DFT results

WC gives AgAlSiTe$_{2}$Se$_{2}$ (space group C2, no. 5) a calculated band gap E$_{g}$ of 1.5 eV.

DFT-PBEsol predicts that fluorite-type PtIn$_{2}$(311) surface (3.8 Å film) has a near-Fermi-level density of states (DOS, window half-width ≈ 0.2 eV) of 0.744 states/eV per atom.

PET-OMat-S (machine-learned potential) gives a bismuth atom occupying an antimony lattice site in LaNiSb (space group P6$_{3}$/mmc, no. 194) (1 in 8) a substitutional energy of 0.8 eV.

rVV10 gives a bromine atom occupying a sulfur lattice site (site 5 of 6) in anorpiment (arsenic trisulfide) (1 in 24) a substitutional energy of 0.3 eV.

HSE12s predicts that an indium atom occupying a magnesium lattice site (14-fold site) in Mg$_{2}$Au$_{4}$AgZn (space group P4/mmm, no. 123) (1 in 8) has a near-Fermi-level density of states (DOS, window half-width ≈ 0.4 eV) of 0.225 states/eV per atom.

DFT-PBEsol gives Y$_{2}$TeSe$_{2}$ (space group C2/m, no. 12) a cell volume per atom of 30 A^3/atom.

HISS gives the (010) surface of AuSnSbTe3 (space group P21/m) (4.3 Å film) a calculated band gap E$_{g}$ of 1.4 eV.

MGGAC gives a neutral gold-site vacancy in Ti$_{2}$MoAu (space group P4/mmm, no. 123) (32-atom cell) a near-Fermi-level density of states (DOS, window half-width ≈ 0.4 eV) of 0.827 states/eV per atom.

SCAN gives Pt$_{4}$PdCu$_{7}$ (space group P-3m1, no. 164) a near-Fermi-level density of states (DOS, window half-width ≈ 0.4 eV) of 0.381 states/eV per atom.

DFT-PBEsol gives a neutral tantalum-site vacancy in KBaTa$_{2}$O$_{6}$ (space group Fm-3m, no. 225) (30-atom cell, from the pure elements) an E$_{f}$ of 9.5 eV.

DFT (r2SCAN) gives a neutral Sr interstitial in Cs2Sr2AsSb (space group P4mm) (24-atom cell) a maximum change in position of a host atom of 2.412 Å.

DFT (r2SCAN) predicts that Ge$_{3}$SiC$_{4}$(010) surface (space group Cm, no. 8) (9.8 Å film) has a workfunction of 4.9 eV.

rMS-RPBEl predicts that Zr$_{15}$TaHg$_{16}$ (space group I4/mmm, no. 139) has a near-Fermi-level density of states (DOS, window half-width ≈ 0.4 eV) of 0.892 states/eV per atom.

hybrid DFT (HSE06) predicts that Mg$_{3}$HfNi$_{4}$ (space group P4/mmm, no. 123) (remark: doubtful: it includes the strain energy of another functional's geometry) has a heat of formation of -0.2 eV atom⁻¹.

HISS predicts that La$_{6}$AlTe$_{2}$(10-10) surface (space group P-62m, no. 189) (14.9 Å film) has a near-Fermi-level density of states (DOS, window half-width ≈ 0.2 eV) of 0.928 states/eV per atom.

DFT (r2SCAN) gives La$_{3}$GeS$_{2}$(001) surface (space group Immm, no. 71) (18.8 Å film) a calculated band gap E$_{g}$ of 0.0 eV.